| formula | space group | method | result |
|---|---|---|---|
| MoO6V3 | R3, rhombohedral | r²SCAN+U | energy gain of the lowest magnetic state found (collinear or noncollinear) over the trial's own order 0.0 meV per magnetic atom; noncollinear stabilization energy with the crystal structure held fixed 0.0 meV per magnetic atom; noncollinear (NCL) energy gain ΔE vs. the lowest collinear (CL) state 0.0 meV per magnetic atom; energy gain of noncoplanar order over the lowest coplanar or collinear state 0.0 meV per magnetic atom; energy of the FM state above the lowest magnetic order (collinear or noncollinear) 64 meV per magnetic atom; magnetisation with non-collinear order allowed 0.00 T |
| Ba7Ir6O19 | C2/m, monoclinic | r2SCAN | energy gain of the lowest magnetic state found (collinear or noncollinear) over the trial's own order 3.4 meV per magnetic atom; noncollinear stabilization energy with the crystal structure held fixed 0.0 meV per magnetic atom; noncollinear (NCL) energy gain ΔE vs. the lowest collinear (CL) state 0.0 meV per magnetic atom; energy gain of noncoplanar order over the lowest coplanar or collinear state 0.0 meV per magnetic atom; energy of the FM state above the lowest magnetic order (collinear or noncollinear) 10 meV per magnetic atom; magnetisation with non-collinear order allowed 0.00 T |
| Cu3FeSc3RhO9 | P3m1 | r²SCAN+U | energy gain of the lowest magnetic state found (collinear or noncollinear) over the trial's own order 20.4 meV per magnetic atom; noncollinear stabilization energy with the crystal structure held fixed 23.5 meV per magnetic atom; angle between the nearest non-collinear spins 120 deg; noncollinear (NCL) energy gain ΔE vs. the lowest collinear (CL) state 20.4 meV per magnetic atom; energy gain of noncoplanar order over the lowest coplanar or collinear state 0.0 meV per magnetic atom; energy of the FM state above the lowest magnetic order (collinear or noncollinear) 284 meV per magnetic atom |
| CuFeIn2O5 | P-6m2, hexagonal | r²SCAN+U | energy gain of the lowest magnetic state found (collinear or noncollinear) over the trial's own order 13.2 meV per magnetic atom; noncollinear stabilization energy with the crystal structure held fixed 17.2 meV per magnetic atom; angle between the nearest non-collinear spins 120 deg; noncollinear (NCL) energy gain ΔE vs. the lowest collinear (CL) state 13.2 meV per magnetic atom; energy gain of noncoplanar order over the lowest coplanar or collinear state 0.0 meV per magnetic atom; energy of the FM state above the lowest magnetic order (collinear or noncollinear) 207 meV per magnetic atom |
| Fe2Mo2O9 | Cmc2_1, orthorhombic | r²SCAN+U | energy gain of the lowest magnetic state found (collinear or noncollinear) over the trial's own order 13.8 meV per magnetic atom; noncollinear stabilization energy with the crystal structure held fixed 10.6 meV per magnetic atom; angle between the nearest non-collinear spins 125 deg; noncollinear (NCL) energy gain ΔE vs. the lowest collinear (CL) state 13.8 meV per magnetic atom; energy gain of noncoplanar order over the lowest coplanar or collinear state 0.0 meV per magnetic atom; energy of the FM state above the lowest magnetic order (collinear or noncollinear) 183 meV per magnetic atom |
| MnO3Tc | R-3, rhombohedral | r²SCAN+U | energy gain of the lowest magnetic state found (collinear or noncollinear) over the trial's own order 0.0 meV per magnetic atom; noncollinear stabilization energy with the crystal structure held fixed 0.0 meV per magnetic atom; noncollinear (NCL) energy gain ΔE vs. the lowest collinear (CL) state 0.0 meV per magnetic atom; energy gain of noncoplanar order over the lowest coplanar or collinear state 0.0 meV per magnetic atom; energy of the FM state above the lowest magnetic order (collinear or noncollinear) 174 meV per magnetic atom; magnetisation with non-collinear order allowed 0.41 T |
| Fe7O18Ti4 | P3, trigonal | r²SCAN+U | energy gain of the lowest magnetic state found (collinear or noncollinear) over the trial's own order 16.5 meV per magnetic atom; noncollinear stabilization energy with the crystal structure held fixed 14.1 meV per magnetic atom; noncollinear (NCL) energy gain ΔE vs. the lowest collinear (CL) state 16.5 meV per magnetic atom; energy of the FM state above the lowest magnetic order (collinear or noncollinear) 220 meV per magnetic atom |
| F12Mn7S | P1, triclinic | r²SCAN+U+rVV10 | energy gain of the lowest magnetic state found (collinear or noncollinear) over the trial's own order 4.7 meV per magnetic atom; noncollinear stabilization energy with the crystal structure held fixed 0.0 meV per magnetic atom; noncollinear (NCL) energy gain ΔE vs. the lowest collinear (CL) state 0.0 meV per magnetic atom; energy gain of noncoplanar order over the lowest coplanar or collinear state 0.0 meV per magnetic atom; energy of the FM state above the lowest magnetic order (collinear or noncollinear) 20 meV per magnetic atom; magnetisation with non-collinear order allowed 0.21 T |
| Li8Mn3Ti4O15 | Cm | r²SCAN+U | energy gain of the lowest magnetic state found (collinear or noncollinear) over the trial's own order 34.4 meV per magnetic atom; noncollinear stabilization energy with the crystal structure held fixed 34.8 meV per magnetic atom; angle between the nearest non-collinear spins 121 deg; noncollinear (NCL) energy gain ΔE vs. the lowest collinear (CL) state 24.6 meV per magnetic atom; energy gain of noncoplanar order over the lowest coplanar or collinear state 0.0 meV per magnetic atom; energy of the FM state above the lowest magnetic order (collinear or noncollinear) 295 meV per magnetic atom |
| AgF6Mn | P-1, triclinic | r²SCAN+U | energy gain of the lowest magnetic state found (collinear or noncollinear) over the trial's own order 0.0 meV per magnetic atom; noncollinear stabilization energy with the crystal structure held fixed 0.0 meV per magnetic atom; noncollinear (NCL) energy gain ΔE vs. the lowest collinear (CL) state 0.0 meV per magnetic atom; energy gain of noncoplanar order over the lowest coplanar or collinear state 0.0 meV per magnetic atom; energy of the FM state above the lowest magnetic order (collinear or noncollinear) 18 meV per magnetic atom; magnetisation with non-collinear order allowed 0.23 T |
| AlFe3Li4Mn8O16 | Pm, monoclinic | r²SCAN+U | energy gain of the lowest magnetic state found (collinear or noncollinear) over the trial's own order 5.7 meV per magnetic atom; noncollinear stabilization energy with the crystal structure held fixed 4.7 meV per magnetic atom; noncollinear (NCL) energy gain ΔE vs. the lowest collinear (CL) state 5.7 meV per magnetic atom; energy gain of noncoplanar order over the lowest coplanar or collinear state 0.0 meV per magnetic atom; energy of the FM state above the lowest magnetic order (collinear or noncollinear) 175 meV per magnetic atom |
| Ca5Cu6O12 | P2/c, monoclinic | r²SCAN+U | energy gain of the lowest magnetic state found (collinear or noncollinear) over the trial's own order 0.0 meV per magnetic atom; noncollinear stabilization energy with the crystal structure held fixed 0.0 meV per magnetic atom; noncollinear (NCL) energy gain ΔE vs. the lowest collinear (CL) state 0.0 meV per magnetic atom; energy gain of noncoplanar order over the lowest coplanar or collinear state 0.0 meV per magnetic atom; energy of the FM state above the lowest magnetic order (collinear or noncollinear) 3 meV per magnetic atom; magnetisation with non-collinear order allowed 0.00 T |